Simulation summary

- interstitial Ga near the a-SiO2/a-InGaZnO4 interface (model 2), 0.9 Å into the amorphous InGaZnO4 from interface 2, bonded to 5 O at charge +3, bonded to 3 O + 1 Si at charge +1: HISS (remark: one site in one model; shallow levels aren't counted; includes a wider rearrangement of the stack) stable charge state q at E_F = E_V (amorphous InGaZnO4) 3 e, defect charge state with the Fermi level at the conduction band edge of amorphous InGaZnO4 1 e
- nitrogen substituting for oxygen together with added hydrogen near the amorphous Al2O3/amorphous InGaZnO4 interface, 2.7 Å into the amorphous InGaZnO4 from interface 2: HISS (remark: one site in one model; shallow levels aren't counted; the passivant doesn't stay bonded at the defect; a nearby site is lower; a lower state of another sort isn't counted; includes a wider rearrangement of the stack; a more oxidized form may be more stable; its depth differs with its charge) stable charge state q at E_F = E_V (amorphous InGaZnO4) 6 e